HSE06 run on HfO2 [Pca21], Al on Hf's site next to interstitial H, charge +1, spin 1/2, about C1 symmetry, nucleus: Hf with 7 O at 2.08 to 2.28 Å, 3.46 Å from the atom with the most spin (remark: a lower, rearranged state exists; the electron may be partly the host's own; the isotropic part lacks core polarization) finished: hafnium-177 hyperfine interaction tensor eigenvalue closest to zero = -9.50 MHz, principal component of A(¹⁷⁷Hf) with the second-largest magnitude = -9.97 MHz, hafnium-177 hyperfine interaction tensor eigenvalue farthest from zero = -10.6 MHz